First-principles data

According to r²SCAN+rVV10, monoclinic (P21/c) ZrO2 with Ca on 3.12% of the cation sites and W on 3.12% of the cation sites (stress-free, one quasi-random Zr30CaWO64 cell) has a CN_eff(Ca) of 6.8, an average bond length of Ca of 2.291 angstrom, a CN_eff(Zr) of 6.7, an average bond length of Zr of 2.140 angstrom, a CN_eff(W) of 6.3 and an average bond length of W of 1.973 angstrom.

At the finite-field PBEsol level, those unreacted Si-H bonds that were held in place (9 per cell) around the step SiH3* → SiH* + H2(g) (at two bonded surface atoms (Si-SiH3 and Si-H)) on otherwise H-passivated (110) surface of Si (1.3 nm² cell) (remark: not checked against measurements; each bond is taken as a local mode) shows a total IR intensity of their stretching modes before the reaction step (electric field normal to the surface) of 56 km/mol.

According to r²SCAN+rVV10, a single Mg atom adsorbed at a close-packed step of Al(100) (remark: this method missed its lab check on metal adatoms) has an E_ads at the step foot (vs. free atom, negative = bound) of -1.776 eV.

According to transition-state theory with Eckart tunneling on PBE0-D3(BJ)//ωB97X-D3(BJ), the vapor-phase conversion of SiH(CH3)3 and SiH4 into SiH2(CH3)2 and SiH3CH3 by exchange of ligands (remark: not checked against measurements) has a log₁₀ of the second-order rate constant (cm³ molecule⁻¹ s⁻¹) in the infinite-pressure limit at 100 °C of -51.9, a log₁₀ of the second-order rate constant (cm³ molecule⁻¹ s⁻¹) in the infinite-pressure limit at 200 °C of -43.8, a log₁₀ of the second-order rate constant (cm³ molecule⁻¹ s⁻¹) in the infinite-pressure limit at 300 °C of -38.4 and a log₁₀ of the second-order rate constant (cm³ molecule⁻¹ s⁻¹) in the infinite-pressure limit at 400 °C of -34.7.

At the RPBE//r²SCAN+rVV10 level, the reaction O-SnMe3* + H2O → O-SnMe2(OH)* + CH4 (co-reactant's ligand exchange; following O-H* + SnMe4 → O-SnMe3* + CH4; the grafted Sn is bonded to one O of the surface) on α-cristobalite SiO2(101) with 4.9 single silanols per nm² (1.63 nm² cell) (remark: not checked against measurements) shows an E(pre-reaction complex) − E(surface) − E(gas-phase reactant) of -0.29 eV, a reaction energy from separated reactants to separated products of -0.86 eV, an E(adsorbed products before desorption) − E(separated reactants) of -0.80 eV and an energy of desorption of the volatile reaction product of -0.06 eV.

At the r²SCAN + one-dimensional multiphonon theory with HSE06 coupling level, O on N's site in Si2N2O (space group Cmc21) (net spin 0 μB at charge +1 and 1 μB at charge 0) (remark: one charge is never the lowest (negative U); one vibration describes it poorly; from an extrapolated curve; other routes probably dominate; such values missed their lab check badly, and real capture can be far faster) shows a direct nonradiative multiphonon electron capture cross section at T = 300 K, initial charge state +1 of 7.8e-19 cm².

According to HSE06, Os_Al in α-Al2O3 (charge +1, spin 1, about C1 symmetry, nucleus: O with 3 Al at 1.85 to 2.00 Å and 1 Os at 1.99 Å, 1.99 Å from the atom with the most spin) (remark: not fully relaxed; the sign means little, as η is near 1) has an electric quadrupole interaction constant eQV_zz/h of O-17 of 3.94 MHz and an asymmetry of the EFG tensor of 0.96.

According to PBEsol ΔSCF on r²SCAN+rVV10 geometries, a surface O atom (bonded to 3 Hf, and to Si of the adsorbate; 2.5 Å below the adsorbate-free surface's top heavy atom) beside intact adsorbed SiH2 on non-crystalline HfO2 carrying 6.7 OH per nm² of surface (coverage 0.84 per nm²) (remark: its lab check passed, but had no case like this; one small patch, and a learned potential made the glass; at best metastable, as a reacted form is lower; a bond of the surface opens) has a BE(O 1s) relative to E_vac of the surface prior to adsorption (single-line experimental calibration) of 535.27 eV and a XPS chemical shift of O 1s from the substrate component of 0.76 eV.

At the r²SCAN level, an In atom (bonded to 5 O; to 6 O without the defect; 2.90 Å from the defect) at an O vacancy holding one H (charge -1; as H on metal; the missing O was bonded to 1 In and 2 Ga; nearest metals Ga at 1.7 Å, Ga at 1.9 Å, In at 1.9 Å, In at 3.2 Å and In at 3.3 Å) in amorphous indium gallium oxide with an atomic In:Ga ratio of 2:1 (remark: such values missed their lab check, which had only other elements; a learned potential made the glass; it may ionize in a larger cell; metals trap two of the electrons, and in HSE06 such forms are almost never as stable as charge +1; the sign means little, as η is near 1) shows a QCC C_Q for In-115 of 226 MHz and an asymmetry ηQ of the quadrupole coupling tensor of 0.99.

According to r²SCAN on HSE06 geometries, Nb on Zr's site next to a vacancy of O in monoclinic ZrO2 (space group P21/c) (charge -2, spin 1/2, on the O site with 4 Zr at a mean 2.21 Å, about C1 symmetry, nucleus: Zr with 6 O at 2.02 to 2.35 Å, 3.13 Å from the atom with the most spin) has an integrated spin magnetization in the atom's Voronoi volume of -0.036 electrons.

According to RPBE on rescaled r²SCAN geometries, P_i in RuO2 (space group P42/mnm, no. 136) (under 1 bar each of PH3 and H2, if no compound forms) (remark: not checked against measurements; run without spin, though r2SCAN would give the crystal moments) has a base-10 logarithm of the solid solubility of phosphorus at 100 °C in atoms per matrix atom of -3.8 and a base-10 logarithm of the solid solubility of phosphorus at 400 °C in atoms per matrix atom of -2.1.

According to PBEsol, Sr- and W-codoped o-Hf0.5Zr0.5O2 (Pca2₁), Sr at 3.12% and W at 3.12% of the cation sublattice (stress-free, one quasi-random Hf15Zr15SrWO64 cell, single domain, axis 1 the long one and 3 along the polarization as counted from fluorite) (remark: not checked against measurements) has a piezoelectric coefficient d33 of -2.4 pm/V, a piezoelectric coefficient d31 of -4.6 pm/V, a piezoelectric coefficient d32 of -2.0 pm/V, a piezoelectric coefficient d15 of -3.6 pm/V, a piezoelectric coefficient d24 of 9.0 pm/V and a d33,f of a substrate-clamped film along the c axis of -4.45 pm/V.